Simulation summary

compound	symmetry	system	functional	remark	result
Ti substituting for Si at the coincidence interface of tetragonal WSi2(110) with Ti-terminated TiN(111)	-	A = 0.71 nm² per solute, coincidence lattice of 4:9 surface meshes, azimuthal rotation 0.2°, TiN strained by 1.2% and 0.4%	RPBE	the same calculation in r2SCAN missed its lab check; an idealized interface, with no sites tried inside the TiN; the conductor would break within itself first	ΔW_sep per solute atom (Rice-Wang), solute on the WSi2 fracture surface, negative for embrittlement -1.03 eV
ZrO2:Eu (6.25 cat%) in the monoclinic P21/c phase with compensating V_O on 1.56% of sites	-	zero pressure, one Zr30Eu2O63 SQS	r2SCAN+rVV10	-	unit-cell angle β 99.1 degrees; volume per cation 35.68 Å^3
rutile TiO2	P42/mnm	Ir at the Ti position, charge +3, spin 1, about D2h symmetry, nucleus: Ti with 6 O at 1.91 to 2.09 Å, 3.65 Å from the atom with the most spin, mean of 4 alike	DD-PBE0 on HSE06 geometries	not checked against measurements; the ground state is unsure	nuclear quadrupole coupling constant C_Q of ⁴⁷Ti -22.3 MHz
a single Mn adatom at a close-packed step of Ag(100)	-	-	RPBE	-	energy change for attachment to the step from the lower terrace, relative to the terrace site -0.306 eV
wurtzite AlN	P63mc	Ca-C pair (Ca_Al–C_N), charge -1, spin 1/2, about C3v symmetry, nucleus: Al with 4 N at 1.87 to 1.89 Å, 4.16 Å from the atom with the most spin, mean of 6 alike	HSE06	the sign means little, as η is near 1	aluminum-27 nuclear quadrupole coupling eQV_zz/h 1.45 MHz; quadrupole asymmetry parameter 0.97
low-density a-SiO2	-	reaction Si-O + H2 → Si-H + H-O of one molecule with one Si-O bond, at one typical 1.61 Å bond of the attacked SiO4 unit, leaving O shared by 2 Si with a bond angle of 125°, product-state values	r2SCAN+rVV10	the glass is a bond-switching model	Bader charge on the attacked Si atom 3.11 e; Bader charge on the leaving O atom -1.47 e; Bader charge q of the attacking H from the incoming molecule -0.65 e; net Bader charge on the transferring H 0.66 e
metal-insulator-metal stack of monoclinic (010) ZrO2 with (001) TiN electrodes	-	O on N's site (in the electrode's outer plane; nearest its centre are O at 0.0 Å, Ti at 2.1 Å and Ti at 2.2 Å) in a stack	PBEsol on r2SCAN geometries	atoms' shifts narrowly missed their lab check; one small model of the interface; the stack has a lower, rebuilt form; the stack's own moments are left out	defect-induced initial-state N 1s binding-energy shift averaged over 3 atoms 3.0 Å from the defect center 0.04 eV; defect-induced initial-state O 1s binding-energy shift averaged over 2 atoms 3.0 Å from the defect center 0.03 eV; change in initial-state N 1s binding energy caused by the defect at one atom 3.1 Å from its centre 0.01 eV
hafnon (HfSiO4)	-	H-Si pair (H_i–Si_Hf), charge 0, spin 1/2, about C1 symmetry, nucleus: O with 1 Si at 1.61 Å and 1 Hf at 2.05 Å, 2.47 Å from the atom with the most spin	r2SCAN on HSE06 geometries	this charge is never the stable one	eQV_zz/h at the ¹⁷O nucleus -3.04 MHz; Voronoi spin population of the atom 0.041 electrons